Calculated properties

At the HSE06-D3//r2SCAN+rVV10 level, hexafluoroacetylacetone (enol) adsorbed on amorphous SiO2 with 4.1 OH per nm² (coverage 0.69 per nm², intact) (remark: the same calculation in r2SCAN+rVV10 missed its lab check; one small patch, and a learned potential made the glass; the surface is metastable, as it has a lower form) shows an adsorption energy (negative if bound) of -0.84 eV.
According to RPA+rSE@PBEsol//r2SCAN+rVV10, MeNH2 adsorbed on Si(100)-(2×1), with one OH and one H on each dimer, and every OH on the same side of the row (coverage 0.85 per nm², intact) (remark: not checked against measurements) has an adsorption energy (negative if bound) of -0.79 eV.